Calculated properties

Within PET-OMat-S (machine-learned potential), P substituting for C in SnC2O4 (space group C2/c) (1 in 12) (remark: doubtful: it includes the strain energy of another functional's geometry) is found to have a substitution energy E_sub of 0.0 eV.

TiMo₂Al(1 1 0) surface (space group F4̄3m) (d_slab = 8.8 Å) was studied in r2SCAN meta-GGA, where its mean nearest-neighbour distance equals 2.628 Å, its vertical distance between the film's topmost and bottommost nuclei equals 6.819 Å and its minimum atomic pair distance r_min equals 2.528 Å.

Within PBEsol+DMFT, the neutral point defect Pt(Hf) in Hf₂V₃Pt (space group R3̄m) (supercell size: 24 atoms) is found to have a largest lasting magnetic moment of any d shell in the paramagnetic regime of 0.387 Bohr magnetons and a maximum instantaneous local moment of a d shell of 1.958 Bohr magnetons.

The neutral point defect Moᵢ in K₂MoO₃S (space group C2/m) (supercell size: 28 atoms) was studied in mBEEF, where its net spin magnetization integrated over the cell equals 2 Bohr magnetons and its maximum local spin moment equals 1.558 Bohr magnetons.

Within r2SCAN meta-GGA, Ca₂NBr(112̄0) surface (space group R3̄m) (d_slab = 7.3 Å) is found to have a mean nearest-neighbour distance of 2.459 Å, a vertical distance between the film's topmost and bottommost nuclei of 6.204 Å and a minimum atomic pair distance r_min of 2.241 Å.

Within DFT-LDA, a neutral C vacancy in Sc8C3NS3 (space group R-3m) (30-atom cell, from the pure elements) (remark: doubtful: it includes the strain energy of another functional's geometry) is found to have an E_f of 1.7 eV.

The (11-20) surface of B2PSb (space group R3m) (5.2 Å film) was studied in sX-LDA, where its WF equals 5.7 eV.

Within SevenNet-0 (machine-learned potential), Sc₂Mn₃ZnCd₃ (space group Cm) is found to have an E_f of -0.1 eV/atom.

Within r2SCAN+rVV10, the point defect Cr(V) in V₂W (space group I4/mmm) (1 in every 18 substituted) is found to have a density of electronic states g(E) within roughly 0.4 eV on either side of the Fermi level of 1.120 states/eV per atom.

Within HSE06 hybrid DFT, ScAu₂Si(0 0 1) surface (space group Cmcm) (d_slab = 3.5 Å) (remark: doubtful: it includes the strain energy of another functional's geometry) is found to have a surface energy σ of 1.6 J/m^2.

Within PET-OMat-S (machine-learned potential), VFeCo₄B₈ (space group C2/m) is found to have a transverse elastic wave velocity in the polycrystal of 4.670 km s⁻¹ and an elastic Debye temperature θ_D of 783.4 K.

Within r2SCAN meta-GGA, the point defect Pd(Ca) in B1 CaO (1 in every 16 substituted) is found to have a length of lattice vector a of 4.774 Å, an average distance from the impurity site to the 6 nearest atoms of 2.389 Å and a relative change in volume per atom of -1.268 %.

Within r2SCAN meta-GGA, the neutral point defect V(Sc) (9-fold site) in Sc₃IrGa₃ (space group C2/m) (supercell size: 42 atoms) is found to have a density of electronic states g(E) within roughly 0.4 eV on either side of the Fermi level of 0.618 states/eV per atom.

Hg substituting for Al in YAlO3 (space group Pnma) (1 in 8) was studied in HSE06 hybrid DFT, where its length of lattice vector a equals 5.490 Å, its lattice parameter b equals 7.416 Å, its length of lattice vector c equals 5.221 Å, its average distance from the impurity site to the 6 nearest atoms equals 2.162 Å and its relative change in volume per atom equals 4.906 %.

Within PET-OMat-S (machine-learned potential), CaMgNi₂In₄ (space group Amm2) is found to have an average volume per atom of 21 Å³/atom.

Cu2GeTeSe2 (space group Cmc21) was studied in HSE06 hybrid DFT, where its onset energy of strong light absorption (abs. coeff. 10/μm) equals 1.591 eV, its R at 589 nm equals 37.36 %, its index of refraction at 589 nm equals 3.427, its Im(ñ) at 589 nm equals 1.512, its index of refraction at 193 nm equals 2.415 and its Im(ñ) at 193 nm equals 1.846.

Within DFT (PBEsol), MoNi₂Zn (space group P4/mmm) (remark: without LO-TO splitting) is found to have a highest Γ-point phonon frequency of 270 cm⁻¹.

The point defect Ag(Au) (site 1 of 2) in AuIn₂ (space group P31m) (1 in every 9 substituted) was studied in DFT (PBEsol), where its density of electronic states g(E) within roughly 0.4 eV on either side of the Fermi level equals 0.415 states/eV per atom.

Ru₄NiGe₅ (space group C2/m) was studied in r2SCAN+rVV10, where its calculated band gap equals 0.0 eV.

Within DFT (PBEsol), the (100) surface of Hf2WIrO8 (space group Cmm2) (10.2 Å film) (remark: doubtful: the cell isn't fully relaxed) is found to have a WF of 5.2 eV.

TaNb₁₄Rh (space group P4/mmm) was studied in r2SCAN+rVV10, where its density of electronic states g(E) within roughly 0.4 eV on either side of the Fermi level equals 1.100 states/eV per atom.

The point defect As(Te) (site 2 of 6) in BiSb₂GaTe₆ (space group P1) (1 in every 18 substituted) was studied in DFT-LDA (remark: doubtful: the cells may differ in a second way, such as a distortion that only some of them made, so their differences needn't come from the stated change), where its substitution energy E_sub equals 0.6 eV.

Within r2SCAN meta-GGA, Mg₆Cd₉Bi₂Se₁₃ (space group Cm) (dopant pair: middle) (remark: doubtful: the reference from which the result counts may be unsound) is found to have a defect–defect interaction energy (negative if attractive) of 0.075 eV.

Within HSE03+SOC, the (110) surface of MgPd2Sb (space group Fm-3m) (4.6 Å film) is found to have a calculated band gap of 0.0 eV.